ordered Ba2.5Ca0.5Mg2 (P4/mmm), (101) surface, 8.4 Å film
functional: DFT-r2SCAN
⟨d_NN⟩: 3.676 angstrom
separation of the film's two opposite outermost atomic planes: 8.467 angstrom
shortest nearest-neighbor distance: 3.395 angstrom

LaSb2 (P21/c), (010) surface, 14.5 Å film
functional: DFT-r2SCAN
remark: doubtful: it includes the strain energy of another functional's geometry
surface energy γ: 0.68 J m-2